Task: estimate the r2SCAN result for a neutral S vacancy in LiAgAl2S4 [I-42m] (40-atom cell, from the pure elements).
Answer: defect formation energy 3.41 eV

Q: What does r2SCAN give for Te substituting for S in a sheet of InGeS3 (4.17% Te) (remark: doubtful)?
A: The valence band maximum below the vacuum level is 6.54 eV.

Task: estimate the PBEsol result for the (100) surface of GdOs2Si2 [I4/mmm] (4.1 Å film).
Answer: net magnetization 1.44 μ_B/atom

Q: What does r2SCAN+rVV10 give for Mn substituting for In in In2Si2O7 [C2/m] (1 in 6)?
A: The M_tot per cell is 4 μB and the largest local magnetic moment (spin contribution) is 3.502 μB.

Q: What does r2SCAN give for W9Mo2Si16 [C2] (middle dopant pair)?
A: The cell parameter a is 14.00 Å, the b-axis lattice constant is 8.089 Å, the unit-cell parameter c is 8.118 Å and the shortest Mo···Mo pair distance d_min is 2.836 Å.

Q: What does LDA give for substitutional Pb on the Hf site in CdI2-type HfTe2 (1 out of 9) (remark: doubtful: it includes the strain energy of another functional's geometry)?
A: The substitutional energy is 2.66 eV.

Task: estimate the MACE-MPA-0 (machine-learned potential) result for MgCu2SiS2TeSe [Cm].
Answer: atomic volume 22.0 Å³ per atom

Task: estimate the MACE-MPA-0 (machine-learned potential) result for a neutral W-site vacancy in Ta6WC7 [C2/m] (56-atom host supercell, chemical potentials taken from the elemental phases).
Answer: defect formation energy 1.92 eV

Task: estimate the r2SCAN+rVV10 result for the (010) surface of FePdSb4 [P21/c] (12.7 Å film) (remark: doubtful: it includes the strain energy of another functional's geometry).
Answer: surface energy 0.79 J/m^2

Q: What does PBEsol+U give for a (10-10)-oriented surface of K2MnGeF6 [R-3] (7.0 Å thick film)?
A: The largest local magnetic moment (spin contribution) is 4.656 μB.

Q: What does rev-vdW-DF2 give for Ba4SrIn6 [P-6m2]?
A: The density of states within about 0.4 eV of the Fermi energy is 0.699 states/eV per atom.

Task: estimate the MS-B86bl result for Ga3Al19In2Sb24 [P31m] (near configuration) (remark: doubtful: it includes the strain energy of another functional's geometry).
Answer: binding energy E_b of the defect pair (negative for attraction) 0.069 eV

Q: What does LDA give for the neutral H interstitial in Tl2HgSiSe4 [I-42m] (32-atom host supercell, chemical potentials taken from the elemental phases) (remark: doubtful: it includes the strain energy of another functional's geometry)?
A: The defect formation energy is 0.68 eV.

Q: What does HSE06 give for a neutral Si antisite on the C site (next to 1 C) in GeSi8C3 [Pmm2] (24-site supercell)?
A: The density of states within about 0.4 eV of the Fermi energy is 0.044 states/eV per atom.

Q: What does PET-OMat-S (machine-learned potential) give for substitutional vanadium on the Ta site in TaFeAs [Pnma] (1 out of 8)?
A: The substitutional energy is 0.10 eV.

Task: estimate the HSE06 result for Zn substituting for Pd (next to 3 Au, 5 Mg and 4 Pd) in Mg4Pd5Au4 [P-1] (1 in 10).
Answer: density of states within about 0.4 eV of the Fermi energy 0.268 states/eV per atom